rev-vdW-DF2 gives Mo(C6H6)2 adsorbed on Mo(111) (remark: this method missed its lab check on binding energies) a harmonic free energy of adsorption at 10 Pa (200 °C) of -0.26 eV, a harmonic free energy of adsorption at 10 Pa (300 °C) of -0.01 eV and a harmonic free energy of adsorption at 10 Pa (400 °C) of 0.24 eV.